First-principles data

Compound & System & Theory & Remark & Result \\
\hline
SiHCl$_3$ adsorbate on Si(111) with a complete Si–Cl termination layer & coverage 0.87 per nm², intact & HSE06-D3//r2SCAN+rVV10 & not checked against measurements & adsorption energy (negative if bound) -0.36 eV \\
aniline adsorbed on fluorinated anatase TiO2(001), with 4.7 terminal F per nm² & coverage 0.78 per nm², intact & r2SCAN+rVV10 & not checked against measurements; the real surface's reconstruction is left out & adsorption energy (negative if bound) -1.43 eV \\
RuCp2 adsorbed on β-Si3N4(0001) with 6.0 Si-H and 6.0 NH per nm² & coverage 0.67 per nm², intact & ωB97M-V//r2SCAN+rVV10 & not checked against measurements & adsorption energy (negative if bound) -0.73 eV \\
Si$_2$H$_6$ adsorbed on Si-precovered Ru(10$\bar{1}$5) with 5.9 Si atoms per nm² & 1.35 nm² cell & r2SCAN+rVV10//rev-vdW-DF2 & the same calculation in rev-vdW-DF2 missed its lab check on clean surfaces; an adsorbate has partly split; an adsorbed state may be short-lived; it may split as it lands & adsorption energy (negative if bound) -3.82 eV \\
cyclo[C(CHCH$_3$)CHCHCHCH]* on Al-terminated NiAl(100) & - & RPBE//rev-vdW-DF2 & the same calculation in rev-vdW-DF2 missed its lab check & adsorption energy (negative if bound) -1.95 eV; formation energy (against CH4(g) and H2(g)) 7.08 eV \\
MoCl5 adsorbed on hydroxylated bixbyite In2O3(111), with 3.4 bridging OH per nm² & coverage 0.56 per nm², intact & RPBE-D3//r2SCAN+rVV10 & not checked against measurements; partly dissociated, with a bond stretched by over 18%; at best metastable, as a reacted form is lower in r2SCAN+rVV10; a bond of the surface opens & adsorption energy (negative if bound) -3.08 eV \\
SiH3Cl adsorbed on Si-terminated Mo3Si(110) precovered with 8.9 Cl per nm² & 1.35 nm² cell & RPBE//rev-vdW-DF2 & the same calculation in rev-vdW-DF2 missed its lab check on clean surfaces & adsorption energy (negative if bound) 0.08 eV \\
TiF4 adsorbed on Al-terminated γ-TiAl(110) precovered with 3.7 CH3CH(CH2)CH3 per nm² & 1.37 nm² cell & optB88-vdW//rev-vdW-DF2 & the same calculation in rev-vdW-DF2 missed its lab check on clean surfaces; the surface itself rearranges; may include a further rebuilding of the surface & adsorption energy (negative if bound) -2.04 eV; change in adsorption energy from the clean surface (positive if weaker) 0.61 eV \\
WO$_2$Cl$_2$ adsorbate on tetragonal WSi$_2$(112) (Si termination) precovered with N(CH$_3$)$_2$ at 4.0 nm⁻² & 1.24 nm² cell & rev-vdW-DF2 & this method missed its lab check on clean surfaces; the surface itself rearranges; the layer rearranges into a higher form than its reference, and a lower one may exist & adsorption energy (negative if bound) -1.49 eV \\
AlH(CH$_3$)$_2$ on η2-CuAl(001) with mixed Al/Cu termination (cell axes ordered b < c < a) & - & r2SCAN+rVV10//rev-vdW-DF2 & the same calculation in rev-vdW-DF2 missed its lab check & adsorption energy (negative if bound) -2.03 eV; formation energy (against Al(s), CH4(g) and H2(g)) -0.08 eV \\
Ru(acac)2(CO)2 adsorbed on Al-terminated RuAl(100) precovered with 11.2 H per nm² & 1.61 nm² cell, acac: acetylacetonate & optB88-vdW//rev-vdW-DF2 & the same calculation in rev-vdW-DF2 missed its lab check on clean surfaces & adsorption energy (negative if bound) -5.46 eV; change in adsorption energy from the clean surface (positive if weaker) -0.60 eV \\
IrF6 adsorbed on Si-terminated IrSi(011) (axes b < a < c) precovered with 10.2 H per nm² & 1.57 nm² cell & rev-vdW-DF2 & this method missed its lab check on clean surfaces & adsorption energy (negative if bound) -4.02 eV \\
atomic N on the α-cristobalite SiO$_2$(101) surface carrying 4.9 OCH$_3$ per nm² & coverage 0.61 per nm² & RPBE-D3//r2SCAN+rVV10 & not checked against measurements; at best metastable, as a reacted form is lower in r2SCAN+rVV10 & adsorption energy (negative if bound) -0.08 eV; adsorption energy (against half a free N2 molecule) 4.98 eV \\
Co(CO)$_3$(NO) on CoSi$_2$(111) with Si termination and an N precoverage of 5.4 per nm² & 1.12 nm² cell & rev-vdW-DF2 & this method missed its lab check on clean surfaces; the surface itself rearranges; the layer rearranges into a higher form than its reference, and a lower one may exist; the layer has a lower arrangement that the search missed; may include a further rebuilding of the surface; the layer is metastable & adsorption energy (negative if bound) -1.64 eV \\
Ru(EtCp)2 adsorbed on Ge(100)-(2×1), with one OH and one H on each dimer, and every OH on the same side of the row & coverage 0.78 per nm², intact & RPBE-D3//r2SCAN+rVV10 & not checked against measurements & adsorption energy (negative if bound) -0.82 eV \\
Cl_ad on the Si-terminated NbSi$_2$(10$\bar{1}$2) slab already bearing 7.8 CH$_3$O adsorbates per nm² & 1.53 nm² cell & r2SCAN+rVV10//rev-vdW-DF2 & the same calculation in rev-vdW-DF2 missed its lab check on clean surfaces; the surface itself rearranges; the layer rearranges into a higher form than its reference, and a lower one may exist & adsorption energy (negative if bound) -2.94 eV; change in adsorption energy from the clean surface (positive if weaker) 0.87 eV \\